Computed values

crystal & system & functional & remark & enthalpy at 298 K relative to the separated reactants [kJ/mol] \\
\hline
reactant complex (RC) for the addition reaction MoOCl$_{3}$ + H$_{2}$O → Mo(OH)$_{2}$Cl$_{3}$ in the gas phase & doublet state & ωB97M-V//ωB97X-D3(BJ) & not checked against measurements & -91.2 \\
reactant complex of the gas-phase reaction Hf(CH3)2Cp2 + Si(OH)2(OSiH3)2 → Hf(OSi(OH)(OSiH3)2)(CH3)2Cp + CpH & singlet; second reactant: a molecular model of a geminal silanol; surface modeled: silica & PW6B95-D3(BJ)//ωB97X-D3(BJ) & not checked against measurements & -30.4 \\
intermediate formed when ZrF$_{4}$ undergoes gas-phase ligand exchange with Al(CH$_{3}$)$_{3}$ to yield Zr(CH$_{3}$)F$_{3}$ and Al(CH$_{3}$)$_{2}$F & singlet, both breaking and forming bonds present & r2SCAN-D4//ωB97X-D3(BJ) & not checked against measurements & -94.1 \\
post-reaction complex of the abstraction ZrF$_{4}$ + SiH$_{3}$ → ZrF$_{3}$ + SiH$_{3}$F in the gas phase & doublet state & PW6B95-D3(BJ)//ωB97X-D3(BJ) & not checked against measurements & -10.7 \\
the product complex of the gas-phase ligand exchange RuF5 + SiH2Cl2 → RuHF4 + SiHCl2F & quartet & ωB97M-V//ωB97X-D3(BJ) & not checked against measurements & -251.2 \\
reactant complex of the gas-phase protolysis Ru(C2H5)Cp(CO)2 + HCOOH → Ru(C2H5)(HCOO)(CO)2 + CpH & spin multiplicity 1 & PW6B95-D3(BJ)//ωB97X-D3(BJ) & not checked against measurements & -21.6 \\
reactant complex of the gas-phase reaction HfCpCl3 + Si(OH)(OSiH3)3 → Hf(OSi(OSiH3)3)CpCl2 + HCl & singlet; second reactant: a molecular model of a lone silanol; surface modeled: silica & r2SCAN-D4//ωB97X-D3(BJ) & not checked against measurements & -53.5 \\
reactant adduct in the vapor-phase ligand-exchange step ScCl$_{3}$ + SiH$_{2}$Cl$_{2}$ → ScHCl$_{2}$ + SiHCl$_{3}$ & spin multiplicity 1 & PW6B95-D3(BJ)//ωB97X-D3(BJ) & not checked against measurements & -66.8 \\
complex formed between WF$_{6}$ and Si(NH$_{2}$)$_{3}$ in the gas phase before they react to yield WF$_{5}$ and SiF(NH$_{2}$)$_{3}$ & doublet; second reactant: a molecular model of a K centre, which is a threefold Si with an unpaired electron; surface modeled: silicon nitride & r2SCAN-D4//ωB97X-D3(BJ) & not checked against measurements; strong spin-orbit coupling is left out & -19.8 \\
reactant adduct in the vapor-phase ligand-exchange step BCl$_{3}$ + SiH$_{3}$N(CH$_{3}$)$_{2}$ → BCl$_{2}$N(CH$_{3}$)$_{2}$ + SiH$_{3}$Cl & spin multiplicity 1 & PBE0-D3(BJ)//ωB97X-D3(BJ) & not checked against measurements & -102.3 \\
the reactant complex of the gas-phase insertion ZrCl4 + SiCl2 → Zr(SiCl3)Cl3 & singlet & PW6B95-D3(BJ)//ωB97X-D3(BJ) & not checked against measurements & -75.4 \\
the reactant complex of the gas-phase reaction Si(CH3)3(N(CH3)2) + C6H5OH → Si(CH3)3(OC6H5) + HN(CH3)2 & singlet; second reactant: a molecular model of a phenolic hydroxyl; surface modeled: an oxidised carbon mask, or a resist & PW6B95-D3(BJ)//ωB97X-D3(BJ) & not checked against measurements & -35.3 \\
the reactant complex of the gas-phase ligand exchange AlCl3 + SiH(CH3)3 → AlHCl2 + SiCl(CH3)3 & singlet & ωB97M-V//ωB97X-D3(BJ) & not checked against measurements & -58.1 \\
intermediate of the gas-phase oxidative addition Ru(dmbd)(CO)2 + CH4 → RuH(dmbd)(CH3)(CO)2 & singlet, with both the old and the new bonds; dmbd: 2,3-dimethylbutadiene & PBE0-D3(BJ)//ωB97X-D3(BJ) & not checked against measurements & -25.1 \\
the reactant complex of the gas-phase oxidative addition Mo(CH2CHCH2)Cp(CO) + HCl → MoH(CH2CHCH2)CpCl(CO) & singlet & PBE0-D3(BJ)//ωB97X-D3(BJ) & not checked against measurements & -54.9 \\
intermediate of the gas-phase ligand exchange Rh(C2H4)2(acac) + AlH3 → RhH(C2H4)2 + AlH2(acac) & singlet, with both the old and the new bonds; acac: acetylacetonate & PBE0-D3(BJ)//ωB97X-D3(BJ) & not checked against measurements & -157.8 \\
the reactant complex of the gas-phase reaction Si(CH3)2(N(CH3)2)2 + cyclo[OSiH2OSiH2OSiH2] → Si(CH3)2(N(CH3)2)(OSiH2OSiH2OSiH2N(CH3)2) & singlet; second reactant: a molecular model of a siloxane ring of three Si; surface modeled: silica & PBE0-D3(BJ)//ωB97X-D3(BJ) & not checked against measurements & -19.4 \\
intermediate of the gas-phase oxygen transfer WO3 + CO → WO2 + CO2 & singlet, both breaking and forming bonds present & PW6B95-D3(BJ)//ωB97X-D3(BJ) & not checked against measurements & -93.9 \\
product complex of the gas-phase ligand exchange Cu(hfac)(vtms) + AlH3 → CuH(vtms) + AlH2(hfac) & singlet; hfac: hexafluoroacetylacetonate, vtms: vinyltrimethylsilane, SiC5H12 & r2SCAN-D4//ωB97X-D3(BJ) & not checked against measurements & -196.5 \\
the product complex of the gas-phase reaction Si(CH3)3(N(CH3)2) + HOSiH2OSiH2OH → Si(CH3)3(OSiH2OSiH2OH) + HN(CH3)2 & singlet; path: proton relay through the neighboring OH; second reactant: a molecular model of a pair of neighbouring silanols; surface modeled: silica & ωB97M-V//ωB97X-D3(BJ) & not checked against measurements & -123.5 \\
encounter complex in the gas-phase protolytic reaction of TaF$_{5}$ with CH$_{3}$OH yielding Ta(CH$_{3}$O)F$_{4}$ and HF & spin multiplicity 1 & PW6B95-D3(BJ)//ωB97X-D3(BJ) & not checked against measurements & -101.7 \\
intermediate of the gas-phase ligand exchange Cu(dmap)2 + BH3 → CuH(dmap) + BH2OCH(CH2N(CH3)2)(CH3) & doublet, with both the old and the new bonds; dmap: 1-dimethylamino-2-propoxide & PBE0-D3(BJ)//ωB97X-D3(BJ) & not checked against measurements & -152.6 \\
encounter complex in the gas-phase protolytic reaction of AlF$_{3}$ with H$_{2}$O$_{2}$ yielding Al(OOH)F$_{2}$ and HF & spin multiplicity 1 & PW6B95-D3(BJ)//ωB97X-D3(BJ) & not checked against measurements & -115.1 \\
reactant complex of the gas-phase abstraction Cu(acac)2 + H → Cu(CH3C(O)CHC(CH2)O)(acac) + H2 & triplet; acac: acetylacetonate & r2SCAN-D4//ωB97X-D3(BJ) & not checked against measurements & -1.9 \\
the reactant complex of the gas-phase abstraction TiI4 + SiCl3 → TiI3 + SiCl3I & doublet & ωB97M-V//ωB97X-D3(BJ) & not checked against measurements & -34.7 \\
the reactant complex of the gas-phase abstraction CuCl + SiH3 → Cu + SiH3Cl & doublet & r2SCAN-D4//ωB97X-D3(BJ) & not checked against measurements & -151.1 \\
product adduct of Mo(NH$_{2}$)Cl$_{4}$ and SiCl(NH$_{2}$)$_{3}$ resulting from the gas-phase reaction between MoCl$_{5}$ and Si(NH$_{2}$)$_{4}$ & doublet; second reactant: a molecular model of an amino group; surface modeled: silicon nitride & ωB97M-V//ωB97X-D3(BJ) & not checked against measurements & -143.1 \\
product complex of the gas-phase protolysis Rh(MeCp)(chd) + HCl → Rh(chd)Cl + MeCpH & singlet; MeCpH: 1-methylcyclopentadiene, chd: 1,3-cyclohexadiene & ωB97M-V//ωB97X-D3(BJ) & not checked against measurements & -10.7 \\
reactant complex (RC) for the addition reaction MoOF$_{4}$ + N$_{2}$H$_{4}$ → Mo(NH$_{2}$NH)(OH)F$_{4}$ in the gas phase & spin multiplicity 1 & ωB97M-V//ωB97X-D3(BJ) & not checked against measurements & -64.6 \\
the reactant complex of the gas-phase protolysis PtCl2(CO)2 + HN(CH3)2 → Pt(N(CH3)2)Cl(CO)2 + HCl & singlet & PBE0-D3(BJ)//ωB97X-D3(BJ) & not checked against measurements & -29.9 \\
product complex of the gas-phase reaction RuCp2 + SiCl(OSiH3)3 → RuCpCl + Si(OSiH3)3(cyclo[CHCHCHCHCH]) & singlet; second reactant: a molecular model of a chloride; surface modeled: silica & PBE0-D3(BJ)//ωB97X-D3(BJ) & not checked against measurements & 110.0 \\
product complex of the gas-phase protolysis CoCp2 + HCl → CoCpCl + CpH & doublet state & PBE0-D3(BJ)//ωB97X-D3(BJ) & not checked against measurements & -29.8 \\